Computed values

Substitutional W on the Ir site at the 1/2⟨110⟩ edge dislocation in Ir (Fm-3m) (Burgers vector 1/2⟨110⟩, line along ⟨112⟩, glide plane (111), one defect per 9.4 Å of line) was studied in PBEsol, where its distance between W and its closest neighboring atom in the bulk equals 2.69 Å and its q_Löwdin(W), bulk equals 0.16 e.